DFT results

Compound  Symmetry  Method  Remark  Energy of mixing from In2GaAlAs4 and In2GaAlP4 in the Cm structure [meV/atom]
ordered In0.5Ga0.25Al0.25As0.25P0.75  Cm  r2SCAN+D3(BJ)  doubtful: it includes the strain energy of another functional's geometry  0.510